We ran r2SCAN on CrW3O12 in Cm, monoclinic (under 20 GPa) and found that its longest distance from O to its first shell of neighbours is 2.012 Å and its change in volume is -9.567 %. When NiSeO3 in Pnma, orthorhombic ((001) biaxial strain, ε = -1.5%) is calculated with HSE06 (remark: not the ground state), the longest distance from O to its first shell of neighbours is 1.719 Å and the strain normal to the (001) plane is 1.137 %. When C6H8N2O2 in P21/c (+1% biaxial strain in the (010) plane) is calculated with HSE06+D3, the longest distance from O to its first shell of neighbours is 1.286 Å and the strain normal to the (010) plane is -0.343 %. We ran HSE06 on NaAs3O4I2 in Amm2, orthorhombic (under 8 GPa) and found that its longest distance from O to its first shell of neighbours is 2.034 Å and its change in volume is -13.83 %. When C6H4F8N2O6 in P-1 (-1.5% uniaxial strain along [100]) is calculated with HSE06+D3, the longest distance from O to its first shell of neighbours is 1.424 Å. When ZnCd3Mg2O6 in P2/m, monoclinic (-0.5% [010] uniaxial strain) is calculated with r2SCAN, the longest distance from O to its first shell of neighbours is 2.547 Å and the mean transverse strain is 0.157 %. When CoVO4 in Cmmm (-2% biaxial strain in the (100) plane) is calculated with r2SCAN, the longest distance from O to its first shell of neighbours is 1.872 Å and the strain normal to the (100) plane is 0.819 %. We ran HSE06+D3 on C12H10Cl2ZnN2O4 in P-1, triclinic (-3% [100] uniaxial strain) and found that its longest distance from O to its first shell of neighbours is 1.236 Å and its mean transverse strain is 0.811 %. We ran r2SCAN+D3(BJ) on CH7N7O4 in Pc (-1% biaxial strain in the (001) plane) and found that its longest distance from O to its first shell of neighbours is 1.245 Å. We ran r2SCAN+D3(BJ) on C18H10Cl2O2S2 in P-1, triclinic (under 8 GPa) and found that its longest distance from O to its first shell of neighbours is 1.225 Å and its change in volume is -21.31 %. When CaCu2O3 in Pmmn (+1% biaxial strain in the (001) plane) is calculated with r2SCAN, the longest distance from O to its first shell of neighbours is 2.060 Å and the strain normal to the (001) plane is -1.137 %. We ran r2SCAN on SrAl2O4 in P21 (-1.5% biaxial strain in the (010) plane) and found that its longest distance from O to its first shell of neighbours is 1.768 Å and its strain normal to the (010) plane is 1.218 %.